Computed values

With RPBE//rev-vdW-DF2, we obtain for the elementary step Rh(cyclo[CCHCHCHCH])(ads) → Rh(ads) + cyclo[CCHCHCHCH](ads) on the Rh(111) surface an activation barrier from the adsorbed reactant of 0.88 eV.

Calculations on the reaction Ru(tmm)(CO)3* → Ru(tmm)(CO)2* + CO* on Ru(0001) precovered with 7.5 NH per nm² (1.59 nm² cell, tmm: trimethylenemethane) with r2SCAN+rVV10//rev-vdW-DF2 (remark: the same calculation in rev-vdW-DF2 missed its lab check on clean surfaces' barriers; the barrier may be too high, as the path starts above the reactants' lowest state; an earlier saddle may be higher) yield an activation barrier from the adsorbed reactant of 0.61 eV and an energy of the transition state relative to the gas-phase reactant of -2.71 eV.

With optB88-vdW//rev-vdW-DF2, we obtain for the reaction Ti(CH3)* → Ti* + CH3* on Al-terminated Al3Ti(110) (remark: the same calculation in rev-vdW-DF2 missed its lab check) an activation barrier from the adsorbed reactant of 0.93 eV.

With optB88-vdW//rev-vdW-DF2, we obtain for CH3CH2CHC(a) → CH3CHCHC(a) + H(a) on the Al-terminated (100) face of RuAl (remark: the same calculation in rev-vdW-DF2 missed its lab check) an activation barrier from the adsorbed reactant of 0.91 eV.

With optB88-vdW//rev-vdW-DF2, we obtain for dissociation of adsorbed AlH3(N(CH3)3) into adsorbed AlH2(N(CH3)3) and an adsorbed H atom on the (111) surface of Ir (remark: the same calculation in rev-vdW-DF2 missed its lab check; it probably has a faster way to split) an activation barrier from the adsorbed reactant of 0.13 eV and an energy of the transition state relative to the gas-phase reactant of -4.14 eV.

Calculations on CH3(a) → CH2(a) + H(a) on IrAl(110)-Al/Ir with RPBE//rev-vdW-DF2 yield an activation barrier from the adsorbed reactant of 0.59 eV.

With rev-vdW-DF2, we obtain for the elementary step HCO* + * → CH* + O* on Mo(321) (remark: this method missed its lab check) an activation barrier from the adsorbed reactant of 0.23 eV.

With rev-vdW-DF2, we obtain for CH2C(a) → CHC(a) + H(a) on CoAl(110)-Al/Co (remark: this method missed its lab check) an activation barrier from the adsorbed reactant of 0.90 eV.

With RPBE//rev-vdW-DF2, we obtain for AlHBr2(a) → AlHBr(a) + Br(a) on Al3Sc(111)-Al/Sc (remark: the saddle has no imaginary mode on a rigid slab; the saddle is mainly another motion than the bond's breaking; the top lies below the separated reactants or products) an activation barrier from the adsorbed reactant of -0.06 eV and an energy of the transition state relative to the gas-phase reactant of -1.09 eV.

With RPBE//rev-vdW-DF2, we obtain for bond cleavage in MoO(NH)(OH)* yielding Mo(NH)(OH)* and O* on the Mo/N-terminated (001) facet of β-phase Mo2N an activation barrier from the adsorbed reactant of 0.89 eV.

Calculations on the reaction SiHOC(CH3)(CHC(CH3)(O))* → acac* + SiH* on Si-terminated MnP-type RhSi(011) (axes b < a < c) (acac: acetylacetonate) with optB88-vdW//rev-vdW-DF2 (remark: the same calculation in rev-vdW-DF2 missed its lab check) yield an activation barrier from the adsorbed reactant of 1.43 eV.

With rev-vdW-DF2, we obtain for the reaction HCN* → CH* + N* on N-terminated ε-TaN(10-11) (remark: this method missed its lab check; the barrier may be too low, as DFT didn't follow the whole path) an activation barrier from the adsorbed reactant of 2.08 eV and an energy of the transition state relative to the gas-phase reactant of -1.21 eV.